{"formula": "monoclinic Al₃InN₃Sb", "sg": "Cm, No. 8", "xc": "r²SCAN", "density of states within about 0.2 eV of the Fermi level [states/eV per atom]": 0.209}
{"formula": "tetragonal Au₂Ga₂Sr", "sg": "P4/nmm, No. 129", "xc": "r²SCAN", "density of states within about 0.2 eV of the Fermi level [states/eV per atom]": 0.404}
{"formula": "HoSH", "sg": "P-6m2", "xc": "GGA-PBEsol", "density of states within about 0.2 eV of the Fermi level [states/eV per atom]": 2.304, "mean Fermi velocity [10⁵ m/s]": 0.345, "spin polarisation near the Fermi level [%]": -97.75, "largest spin moment on one atom [μB]": 3.796}
{"formula": "YAu2Zn5", "sg": "Immm", "case": "+1.5% biaxial strain in the (001) plane", "xc": "r²SCAN", "density of states within about 0.2 eV of the Fermi level [states/eV per atom]": 0.358, "energy relative to the unstrained cell [meV/atom]": 2.583, "mean in-plane stress, positive in tension [GPa]": 1.461}
{"formula": "SmAg2Ge2", "sg": "I4/mmm", "xc": "GGA-PBEsol", "density of states within about 0.2 eV of the Fermi level [states/eV per atom]": 2.358, "spin polarisation near the Fermi level [%]": 88.26, "largest spin moment on one atom [μB]": 5.419}
{"formula": "rock salt NpS", "xc": "DFT-LDA", "density of states within about 0.2 eV of the Fermi level [states/eV per atom]": 3.045, "mean Fermi velocity [10⁵ m/s]": 1.062, "spin polarisation near the Fermi level [%]": 79.31, "largest spin moment on one atom [μB]": 3.361, "lab value": "ordered moment 0.9 μB (for Np, 4.2 K)"}
{"formula": "rhombohedral O₃V₂", "case": "+1% (112̄0) biaxial strain", "xc": "GGA-PBEsol", "density of states within about 0.2 eV of the Fermi level [states/eV per atom]": 0.306, "spin polarisation near the Fermi level [%]": 14.88, "largest spin moment on one atom [μB]": 1.018, "lab value": "unstrained O3V2 (R-3c): ordered moment 1.2 μB (for V)"}
{"formula": "monoclinic BeSn₂Te₄Zn", "sg": "C2/m, No. 12", "case": "-1% (001) biaxial strain", "xc": "r²SCAN", "density of states within about 0.2 eV of the Fermi level [states/eV per atom]": 0.257}
{"formula": "Mg2RuCu", "sg": "P4/mmm", "case": "+2% biaxial strain in the (110) plane", "xc": "SCAN", "density of states within about 0.2 eV of the Fermi level [states/eV per atom]": 0.455, "mean Fermi velocity [10⁵ m/s]": 4.598}
{"formula": "hexagonal Mg₃Ru₂Ti₃", "sg": "P6̄2m, No. 189", "case": "in the Ti₃Ru₂In₃ lattice", "xc": "r²SCAN", "density of states within about 0.2 eV of the Fermi level [states/eV per atom]": 0.838}
{"formula": "cubic CoPt₇", "sg": "Fm3̄m, No. 225", "xc": "PBEsol+SOC", "density of states within about 0.2 eV of the Fermi level [states/eV per atom]": 1.529, "largest spin moment on one atom [μB]": 2.015, "largest orbital moment on one atom, in size [μB]": 0.045}
{"formula": "tetragonal Ni₂TiZn", "sg": "P4/mmm, No. 123", "xc": "rVV10", "density of states within about 0.2 eV of the Fermi level [states/eV per atom]": 0.863, "mean Fermi velocity [10⁵ m/s]": 2.943, "shear modulus (Hill average) [GPa]": 46.27, "Young's modulus (Hill average) [GPa]": 125.4, "elastic constant C11 [GPa]": 175.2, "elastic constant C12 [GPa]": 141.2}
{"formula": "hexagonal C40 Si₂Ti", "case": "+1% (101̄0) biaxial strain", "xc": "HSE", "density of states within about 0.2 eV of the Fermi level [states/eV per atom]": 0.311, "energy relative to the unstrained cell [meV/atom]": 3.509, "mean in-plane stress, positive in tension [GPa]": 4.040}
{"formula": "tetragonal Pt₄Si₃Sr₂", "sg": "I4̄m2, No. 119", "xc": "DFT-LDA", "density of states within about 0.2 eV of the Fermi level [states/eV per atom]": 0.595}
{"formula": "trigonal In₆PbSr₂", "sg": "P3̄m1, No. 164", "xc": "AM05", "density of states within about 0.2 eV of the Fermi level [states/eV per atom]": 0.462}
{"formula": "Mg4PdHg2", "sg": "R-3m", "xc": "r²SCAN", "density of states within about 0.2 eV of the Fermi level [states/eV per atom]": 0.293, "shear modulus (Hill average) [GPa]": 24.36, "Young's modulus (Hill average) [GPa]": 64.39, "elastic constant C11 [GPa]": 105.2, "elastic constant C12 [GPa]": 45.84, "elastic constant C13 [GPa]": 31.67}